Calculated properties

| formula | case | theory | remark | shortest H-Hf bond length between adsorbate and surface [Å] | shortest B-F bond length between adsorbate and surface [Å] | largest adsorption-induced change in B-H bond length [Å] |
|---|---|---|---|---|---|---|
| BH₃(ads) on surface-fluorinated monoclinic-phase HfO₂(-111) with 18.3 F per 100 Å² | undissociated, 0.76 molecules/nm² | r²SCAN+rVV10 | the surface is metastable, as it has a lower form | 2.04 | 1.57 | 0.059 |